| Compound | Symmetry | Functional | Remark | Highest phonon wavenumber at q = 0 (without LO–TO splitting) [cm⁻¹] |
|---|---|---|---|---|
| NaIrTe₂ (sodium iridium telluride) | P6₃/mmc, hexagonal | r2SCAN meta-GGA | without LO-TO splitting | 180 |